Crystal & Symmetry & Method & Lowest IR-active phonon frequency [1/cm] \\
\hline
ZnMnSi$_2$O$_6$ & C2/c, No. 15 & derived from displacements and Berry phases for the dielectric response (r²SCAN) & 154 \\
Mn3O4 & I41/amd & derived from displacements and Berry phases for the dielectric response (r²SCAN) & 120 \\
ScCr(BO3)2 & R-3 & derived from displacements and Berry phases for the dielectric response (r²SCAN) & 217 \\
MnCN2 & R-3m & derived from displacements and Berry phases for the dielectric response (r²SCAN) & 209 \\